Calculated properties

| Compound | Symmetry | System | Method | Remark | Mean electron effective mass [electron masses] |
|---|---|---|---|---|---|
| ordered Mg0.4Zn0.6O | #166 | under uniaxial strain of -1% in the [11-20] direction | GGA-PBE | - | 0.25 |
| Mg3Y2Bi4 | #215 | - | r²SCAN | - | 0.42 |
| ordered Mg0.5Zn0.5SiO3 | #146 | +0.5% (10-10) biaxial strain | GGA-PBEsol | - | 0.38 |
| Ba2SnTiO6 | #123 | -3% (001) biaxial strain | LDA | doubtful | 0.62 |
| ordered Zr0.25Ti0.75O2 | #21 | +1.6% (010) biaxial strain | r²SCAN | - | 0.70 |
| ordered AlP0.5Sb0.5 | #160 | under 8 GPa pressure | GGA-PBE | doubtful: the gap is so narrow that the bands may be inverted | 0.33 |
| InSb3S6 | R3m | - | PBE+D3(BJ) | - | 0.23 |
| LaBi2FeO6 | R3 | at 20 GPa | GGA-PBEsol | doubtful | 4.90 |
| ordered Cd0.25Hg0.25Zn0.5S | #8 | under biaxial strain of -3% in the (100) plane, other dimensions fixed | GGA-PBEsol | - | 0.12 |
| Pb3STe2 | #139 | - | r²SCAN | - | 0.20 |
| ordered Mg0.5Zn0.5SiN2 | #4 | under uniaxial strain of +0.8% in the [100] direction | PBE+D3 | - | 0.35 |
| Y2O2Te | I4/mmm | +1% biaxial strain in the (001) plane | GGA-PBEsol | - | 1.88 |